DFT results

formula; space group; system; functional; result
Cs₂Ge₃O₇; P4̄2₁m; gap: G0W0; the Bethe-Salpeter equation (on r2SCAN's bands); "Bethe-Salpeter binding energy Eb of the first singlet exciton 0.852 eV; splitting between the lowest singlet and the lowest bright exciton 0.000 meV; E(first non-dark singlet) − E(S1) 0.000 meV; total oscillator strength of the first bright excitonic transition 0.37 per nm³; oscillator strength f of the lowest-energy bright exciton, maximized over light polarization 0.6 per nm³; singlet–triplet energy gap ΔEST 181.1 meV"
Li₂VO₂N; C2/m; -; the Bethe-Salpeter equation (on r2SCAN's bands); "Bethe-Salpeter binding energy Eb of the first singlet exciton 0.900 eV; splitting between the lowest singlet and the lowest bright exciton 85 meV; total oscillator strength of the first bright excitonic transition 3.42 per nm³; singlet–triplet energy gap ΔEST 78.1 meV"
CaHg₂TiCl₆; Fm3̄m; -; the Bethe-Salpeter equation (on r2SCAN's bands); "Bethe-Salpeter binding energy Eb of the first singlet exciton 0.349 eV; splitting between the lowest singlet and the lowest bright exciton 33 meV; total oscillator strength of the first bright excitonic transition 2.35 per nm³; oscillator strength f of the lowest-energy bright exciton, maximized over light polarization 2.3 per nm³; singlet–triplet energy gap ΔEST 127.6 meV"
AcHO; P4̄3m; -; the Bethe-Salpeter equation (on r2SCAN's bands); "Bethe-Salpeter binding energy Eb of the first singlet exciton 0.699 eV; splitting between the lowest singlet and the lowest bright exciton 0.000 meV; total oscillator strength of the first bright excitonic transition 1.10 per nm³; oscillator strength f of the lowest-energy bright exciton, maximized over light polarization 1.1 per nm³; singlet–triplet energy gap ΔEST 175.0 meV"